When ThCr2Si2-type LaPd2As2 (after r2SCAN structural relaxation) is calculated with r2SCAN with spin–orbit coupling, the product ρλ of resistivity and mean free path (constant mean free path, along a) is 22.1 ×10⁻¹⁶ Ω m², the product ρλ of resistivity and mean free path (constant mean free path, along c) is 14.7 ×10⁻¹⁶ Ω m² and the product ρλ of resistivity and mean free path (constant mean free path, from the conductivity's mean over directions) is 18.9 ×10⁻¹⁶ Ω m².
When titanium diphosphide (space group Pnma) (geometry optimized at the r²SCAN level, axis convention b < a < c) is calculated with LAK, the product ρλ of resistivity and mean free path (constant mean free path, along a) is 35.3 ×10⁻¹⁶ Ω m², the product ρλ of resistivity and mean free path (constant mean free path, along b) is 32.9 ×10⁻¹⁶ Ω m², the product ρλ of resistivity and mean free path (constant mean free path, along c) is 74.4 ×10⁻¹⁶ Ω m² and the product ρλ of resistivity and mean free path (constant mean free path, from the conductivity's mean over directions) is 41.6 ×10⁻¹⁶ Ω m².
We ran HSE06 hybrid DFT on YRh3Si2 (space group Imma) (r2SCAN-relaxed structure, c < a < b) and found that its product ρλ of resistivity and mean free path (constant mean free path, along a) is 23.8 ×10⁻¹⁶ Ω m², its product ρλ of resistivity and mean free path (constant mean free path, along b) is 70.8 ×10⁻¹⁶ Ω m², its product ρλ of resistivity and mean free path (constant mean free path, along c) is 76.3 ×10⁻¹⁶ Ω m² and its product ρλ of resistivity and mean free path (constant mean free path, from the conductivity's mean over directions) is 43.3 ×10⁻¹⁶ Ω m².
We ran r2SCAN meta-GGA on PdAsSe (space group P2_13) (after r2SCAN structural relaxation) and found that its product ρλ of resistivity and mean free path (constant mean free path) is 17.5 ×10⁻¹⁶ Ω m².
We ran GGA-PBEsol on La5Ni6In11 (space group Cmmm) (r2SCAN-relaxed structure, c < a < b) and found that its product ρλ of resistivity and mean free path (constant mean free path, along a) is 66.3 ×10⁻¹⁶ Ω m², its product ρλ of resistivity and mean free path (constant mean free path, along b) is 66.5 ×10⁻¹⁶ Ω m², its product ρλ of resistivity and mean free path (constant mean free path, along c) is 21.3 ×10⁻¹⁶ Ω m² and its product ρλ of resistivity and mean free path (constant mean free path, from the conductivity's mean over directions) is 39.0 ×10⁻¹⁶ Ω m².
We ran LAK on Sc3SnB (space group Pm-3m) (after r2SCAN structural relaxation) and found that its product ρλ of resistivity and mean free path (constant mean free path) is 59.1 ×10⁻¹⁶ Ω m².
When Os2Al3 (space group I4/mmm) (after r2SCAN structural relaxation) is calculated with HSE06 hybrid DFT, the product ρλ of resistivity and mean free path (constant mean free path, along a) is 13.7 ×10⁻¹⁶ Ω m², the product ρλ of resistivity and mean free path (constant mean free path, along c) is 43.3 ×10⁻¹⁶ Ω m² and the product ρλ of resistivity and mean free path (constant mean free path, from the conductivity's mean over directions) is 17.7 ×10⁻¹⁶ Ω m².
We ran r2SCAN with spin–orbit coupling on Zr5Sn4 (space group P6_3/mcm) (after r2SCAN structural relaxation) and found that its product ρλ of resistivity and mean free path (constant mean free path, along a) is 33.2 ×10⁻¹⁶ Ω m², its product ρλ of resistivity and mean free path (constant mean free path, along c) is 15.6 ×10⁻¹⁶ Ω m² and its product ρλ of resistivity and mean free path (constant mean free path, from the conductivity's mean over directions) is 24.2 ×10⁻¹⁶ Ω m².
We ran r2SCAN meta-GGA on LuPt2Si2 (space group I4/mmm) (after r2SCAN structural relaxation) and found that its product ρλ of resistivity and mean free path (constant mean free path, along a) is 12.6 ×10⁻¹⁶ Ω m², its product ρλ of resistivity and mean free path (constant mean free path, along c) is 9.19 ×10⁻¹⁶ Ω m² and its product ρλ of resistivity and mean free path (constant mean free path, from the conductivity's mean over directions) is 11.2 ×10⁻¹⁶ Ω m².
When HfCuSiAs (space group P4/nmm) (after r2SCAN structural relaxation) is calculated with r2SCAN with spin–orbit coupling, the product ρλ of resistivity and mean free path (constant mean free path, along a) is 23.4 ×10⁻¹⁶ Ω m², the product ρλ of resistivity and mean free path (constant mean free path, along c) is 73.9 ×10⁻¹⁶ Ω m² and the product ρλ of resistivity and mean free path (constant mean free path, from the conductivity's mean over directions) is 30.3 ×10⁻¹⁶ Ω m².
We ran GGA-PBEsol on NbRh (space group P2/m) (geometry optimized at the r²SCAN level, axis convention b < a < c) (remark: the lattice has imaginary phonons at 295 K in one or more functionals) and found that its product ρλ of resistivity and mean free path (constant mean free path, from the conductivity's mean over directions) is 7.71 ×10⁻¹⁶ Ω m².
We ran GGA-PBEsol on La3TiSb5 (space group P6_3/mcm) (after r2SCAN structural relaxation) (remark: without dispersion, so weakly bound layers or chains may lie too far apart) and found that its product ρλ of resistivity and mean free path (constant mean free path, along a) is 59.1 ×10⁻¹⁶ Ω m², its product ρλ of resistivity and mean free path (constant mean free path, along c) is 18.7 ×10⁻¹⁶ Ω m² and its product ρλ of resistivity and mean free path (constant mean free path, from the conductivity's mean over directions) is 34.3 ×10⁻¹⁶ Ω m².
We ran r2SCAN meta-GGA on antiperovskite Y3AlC (after r2SCAN structural relaxation) (remark: its Fermi surface is small, so slight doping could change this greatly) and found that its product ρλ of resistivity and mean free path (constant mean free path) is 219 ×10⁻¹⁶ Ω m².
We ran r2SCAN with spin–orbit coupling on rutile niobium(IV) oxide (after r2SCAN structural relaxation) (remark: the lattice has imaginary phonons at 295 K in one or more functionals) and found that its product ρλ of resistivity and mean free path (constant mean free path, along a) is 20.0 ×10⁻¹⁶ Ω m², its product ρλ of resistivity and mean free path (constant mean free path, along c) is 6.22 ×10⁻¹⁶ Ω m² and its product ρλ of resistivity and mean free path (constant mean free path, from the conductivity's mean over directions) is 11.5 ×10⁻¹⁶ Ω m².
When BaPdSi (space group P2_13) (after r2SCAN structural relaxation) is calculated with r2SCAN with spin–orbit coupling, the product ρλ of resistivity and mean free path (constant mean free path) is 46.5 ×10⁻¹⁶ Ω m².
When D03 LaMg3 (after r2SCAN structural relaxation) is calculated with r2SCAN with spin–orbit coupling, the product ρλ of resistivity and mean free path (constant mean free path) is 17.4 ×10⁻¹⁶ Ω m².
We ran LAK on Sr3Al2Sn2 (space group Immm) (r2SCAN-optimized geometry with lattice parameters a < b < c) and found that its product ρλ of resistivity and mean free path (constant mean free path, along a) is 30.1 ×10⁻¹⁶ Ω m², its product ρλ of resistivity and mean free path (constant mean free path, along b) is 36.5 ×10⁻¹⁶ Ω m², its product ρλ of resistivity and mean free path (constant mean free path, along c) is 304 ×10⁻¹⁶ Ω m² and its product ρλ of resistivity and mean free path (constant mean free path, from the conductivity's mean over directions) is 47.0 ×10⁻¹⁶ Ω m².
When TlCu2S2 (space group I4/mmm) (after r2SCAN structural relaxation) is calculated with HSE06 hybrid DFT, the product ρλ of resistivity and mean free path (constant mean free path, along a) is 16.6 ×10⁻¹⁶ Ω m², the product ρλ of resistivity and mean free path (constant mean free path, along c) is 61.5 ×10⁻¹⁶ Ω m² and the product ρλ of resistivity and mean free path (constant mean free path, from the conductivity's mean over directions) is 21.9 ×10⁻¹⁶ Ω m².
We ran r2SCAN with spin–orbit coupling on Rb2Au3Tl (space group Pmma) (r2SCAN-optimized geometry with lattice parameters a < b < c) and found that its product ρλ of resistivity and mean free path (constant mean free path, along a) is 96.0 ×10⁻¹⁶ Ω m², its product ρλ of resistivity and mean free path (constant mean free path, along b) is 137 ×10⁻¹⁶ Ω m², its product ρλ of resistivity and mean free path (constant mean free path, along c) is 147 ×10⁻¹⁶ Ω m² and its product ρλ of resistivity and mean free path (constant mean free path, from the conductivity's mean over directions) is 122 ×10⁻¹⁶ Ω m².
When Sr3Ge2N2 (space group P2_1/m) (geometry optimized at the r²SCAN level, axis convention b < a < c) is calculated with r2SCAN meta-GGA, the product ρλ of resistivity and mean free path (constant mean free path, from the conductivity's mean over directions) is 50.9 ×10⁻¹⁶ Ω m².
When Mg3Pd (space group P6_3/mmc) (after r2SCAN structural relaxation) is calculated with r2SCAN with spin–orbit coupling, the product ρλ of resistivity and mean free path (constant mean free path, along a) is 10.3 ×10⁻¹⁶ Ω m², the product ρλ of resistivity and mean free path (constant mean free path, along c) is 9.45 ×10⁻¹⁶ Ω m² and the product ρλ of resistivity and mean free path (constant mean free path, from the conductivity's mean over directions) is 9.99 ×10⁻¹⁶ Ω m².
We ran r2SCAN meta-GGA on CaCu2Si2 (space group I4/mmm) (r2SCAN structure) and found that its product ρλ of resistivity and mean free path (constant mean free path, along a) is 14.0 ×10⁻¹⁶ Ω m², its product ρλ of resistivity and mean free path (constant mean free path, along c) is 9.90 ×10⁻¹⁶ Ω m² and its product ρλ of resistivity and mean free path (constant mean free path, from the conductivity's mean over directions) is 12.3 ×10⁻¹⁶ Ω m².
When V2AlC MAX phase (space group P63/mmc) is calculated with LAK (remark: not checked against measurements), the product ρλ of resistivity and mean free path (constant mean free path, along a) is 8.78 ×10⁻¹⁶ Ω m², the product ρλ of resistivity and mean free path (constant mean free path, along c) is 31.4 ×10⁻¹⁶ Ω m² and the product ρλ of resistivity and mean free path (constant mean free path, averaged over directions) is 11.6 ×10⁻¹⁶ Ω m².
We ran GGA-PBEsol on Nb3B3C (space group Cmcm) (r2SCAN structure, axes c < a < b) and found that its product ρλ of resistivity and mean free path (constant mean free path, along a) is 12.6 ×10⁻¹⁶ Ω m², its product ρλ of resistivity and mean free path (constant mean free path, along b) is 38.0 ×10⁻¹⁶ Ω m², its product ρλ of resistivity and mean free path (constant mean free path, along c) is 13.4 ×10⁻¹⁶ Ω m² and its product ρλ of resistivity and mean free path (constant mean free path, from the conductivity's mean over directions) is 16.6 ×10⁻¹⁶ Ω m².